According to a mean-field microkinetic model on r2SCAN+rVV10//rev-vdW-DF2 (worse than guessing on published processes), thermal ALD of Rh on Rh(211) from Rh(C2H4)2(acac), then NH3 (doses: 10 Pa for 2 s then 100 Pa for 10 s, with 5 s purges, acac: acetylacetonate) (remark: this model missed its lab check; every site acts as a step edge in the model; the model has no sink for the precursor's carbon, so any that stays limits growth; saturation is unsure, as dense layers rebuild the surface; the slab's lower magnetic state isn't used; self-limited growth, with solid C favoured) has a net per-cycle Rh growth at 300 °C of 0.19 atoms/nm².